First-principles data

Crystal & Case & Theory & Remark & Reaction energy of the ligand's uptake [eV] \\
\hline
fivefold-coordinated site on the α-AlF3 (01-12) surface & reaction Al(CO)* + CO(g) → Al(CO)2* at a top Al atom (originally bonded to 5 F), 1.92 nm² surface cell & HSE06-D3(BJ)//r2SCAN+rVV10 & not checked against measurements; a state may be metastable & 1.94 \\
surface-fluorinated monoclinic HfO2(-111) (F coverage: 18.3 atoms/nm²) & reaction Hf* + F* + HCOOH(g) → Hf(HCOO)* + HF(g) at a top Hf atom (originally bonded to already come out onto the surface, 6.3 Å from its site, and has 6 F), on a reconstructed surface, cell area 1.31 nm² & RPBE//r2SCAN+rVV10 & not checked against measurements; the surface has many rebuilt forms, and lower ones may exist; the surface is metastable, as it has a lower form & 0.80 \\
fluorinated α-Al2O3(0001) with 15.3 F/nm² & reaction Al* + F* + CH4(g) → Al(CH3)* + HF(g) at a top Al atom (originally bonded to 3 O and 3 F), 1.37 nm² surface cell & HSE06-D3(BJ)//r2SCAN+rVV10 & not checked against measurements & 2.79 \\